First-principles data

Compound	Symmetry	Case	Theory	Work function φ [eV]
RuMoNb₆(100) slab	I4/mmm	4.5 Å film	HSE06	4.35